Calculated properties

compound & symmetry & case & method & remark & result \\
\hline
orthorhombic Hf$_{4}$ZrC$_{2}$N$_{3}$ (010) surface & Imm2 & 9.2 Å film & GGA-PBE & - & work function φ 2.6 eV \\
MnCo & P4/mmm & - & GGA-PBEsol & - & speed of sound (longitudinal, polycrystalline) 7.523 km/s; aggregate shear-wave velocity V$_{S}$ 4.430 km/s; Debye temperature (elastic) 675.8 K \\
orthorhombic tricobalt boride & Pnma & - & r²SCAN & doubtful: it includes the strain energy of another functional's geometry & heat of formation -0.1 eV/atom \\
TaW3Se8 & P-6m2 & neutral Se-on-W antisite (site 2 of 2), 36-atom cell, from the pure elements & rev-vdW-DF2 & doubtful: it includes the strain energy of another functional's geometry & defect formation enthalpy ΔH$_{f}$ 4.6 eV \\
trigonal Al$_{3}$InN$_{2}$As$_{2}$ & P3m1 & - & RPBE & doubtful: it includes the strain energy of another functional's geometry & alloy formation enthalpy from the P3m1 parent compounds Al$_{2}$NAs and In$_{2}$NAs -14.74 meV/atom \\
FePd & R-3m & Ni substituting for Pd, 12.5% Ni & GGA-PBEsol & - & cell length a 2.652 Å; length of lattice vector c 12.84 Å; average nearest-neighbor distance at the 12-coordinate dopant site 2.620 Å; change in cell volume per atom -2.237 % \\
orthorhombic HfPtSi (001) surface & Pnma & 7.5 Å film & vdW-DF2 & - & work function φ 3.9 eV \\
monoclinic ordered SnS$_{1.5}$Se$_{0.5}$ & Cm & ultrathin sheet, 2 layers & PBE+D3(BJ) & - & mean NN distance 2.606 Å; out-of-plane distance between the outermost atoms 9.066 Å; average spacing between neighboring layers 5.845 Å \\
rhombohedral antimony trisulfide & R$\bar{3}$m & ultrathin sheet, 2 layers & PET-OMAD-S+D3(BJ) (machine-learned potential) & - & cleaving energy 0.6 J/m^2 \\
tetragonal cupric oxide (101) surface & P4$_{2}$/mmc & 10.2 Å film & GGA-PBE & - & γ$_{surf}$ 0.6 J/m^2 \\
monoclinic Hf$_{6}$ZrN$_{7}$ & C2/m & - & GGA-PBE & - & DOS within ~0.4 eV of E$_{F}$ 0.317 states/eV per atom \\
trigonal Co$_{2}$NiAl$_{3}$ & P$\bar{3}$m1 & neutral Co vacancy defect (VCo), 36-atom cell & GGA-PBE & doubtful & net spin magnetization integrated over the cell 4.601 Bohr magnetons \\